Simulation summary

## TiV₂MoO₁₀ [P4, No. 75], neutral v_{O} defect (next to 1 Mo and 1 V), calculated in a cell of 28 atoms
DD-PBE0 results
remark: doubtful
theoretical largest energy gap near the Fermi level: 1.119 eV

## Fe₂Co₃Ni₄ [C2/m, No. 12]
SevenNet-l3i5 (machine-learned potential) results
remark: doubtful: it relaxed to a cell whose proportions differ from the given one's by over 8%
minimum optical phonon frequency ω_min at the Γ point (imaginary modes negative): 149.0 cm⁻¹

## NbPt₁₂Zn₃ [P4/mmm, No. 123], Ag_{Pt} defect (site 1 of 5), 1 in every 24 substituted
N12 results
D(E) averaged from about 0.4 eV below to about 0.4 eV above EF: 0.664 states/eV per atom

## CaPt₂Ga₂, (100)-oriented film, ≈8-Å-thick layer with the outermost Ca substituted by Ba, indices in the ordered crystal's lattice basis
r²SCAN results
workfunction: 3.37 eV

## La₂AgCu₃ [Fmmm, No. 69], Au_{Ag} defect, 1 in every 6 substituted
N12 results
D(E) averaged from about 0.4 eV below to about 0.4 eV above EF: 0.810 states/eV per atom

## ordered Mg₀.₄Cd₀.₆S₀.₈Te₀.₂ (112̄0) surface [R3m, No. 160], 4.2 Å thin film
optB88-vdW results
remark: doubtful: it includes the strain energy of another functional's geometry
E_surf: 0.50 J m⁻²

## TaW₂CN₂ [P3m1, No. 156], neutral V_{W} defect (next to 6 N), calculated in a cell of 24 atoms
GGA-PBEsol results
D(E) averaged from about 0.4 eV below to about 0.4 eV above EF: 0.279 states/eV per atom

## ZrNbAlC [P3̄m1, No. 164], Ge_{Al} defect, 1 in every 8 substituted
PET-MAD-S 1.6 (machine-learned potential) results
ΔE_sub: -0.41 eV

## ordered Hf₀.₅Zr₀.₅Sb₀.₅As₀.₅ [P6̄m2, No. 187]
HSE06 results
theoretical band gap Eg: 0.00 eV

## ordered Zr₀.₅Ti₀.₅PtSi [P4̄m2, No. 115], neutral Pt_{Ti} defect, 48-atom host supercell, chemical potentials taken from the elemental phases
LDA results
remark: doubtful: it includes the strain energy of another functional's geometry
ΔEf: 4.22 eV

## MoPt4Ni3 [C2/m], Cu substituting for Ni (next to 4 Mo and 8 Pt), 1 in 12
HSE06 results
remark: doubtful: the cells may be in different spin or electronic states, so their differences needn't come from the stated change
D(E) averaged from about 0.4 eV below to about 0.4 eV above EF: 0.356 states/eV per atom
electron spin polarization in an energy window around EF: 1.64 %
total magnetization of the cell: 17.03 μB

## PdNi₂Al₃ (101) surface [P4/mmm, No. 123], 8.3 Å thin film
r²SCAN results
workfunction: 4.49 eV

## Ti4Ir3, (10-10) film, about 13 Å thick, with Zr for the outermost Ti
HISS results
theoretical band gap Eg: 0.00 eV

## Ba₂Mg₃Si₄ [C2/m, No. 12]
r2SCAN+rVV10 results
D(E) averaged from about 0.4 eV below to about 0.4 eV above EF: 0.253 states/eV per atom

## Rb3Li2I5 [Immm]
GGA-PBEsol results
V/N: 36.9 Å³/atom

## Co4BC [Fdd2]
r²SCAN results
D(E) averaged from about 0.4 eV below to about 0.4 eV above EF: 0.995 states/eV per atom